{"formula": "GeMoO5", "sg": "Pmn21", "case": "+3% uniaxial strain along [010]", "xc": "r2SCAN", "density of states N(E) averaged over approximately E_F ± 0.4 eV [states/eV per atom]": 0.160}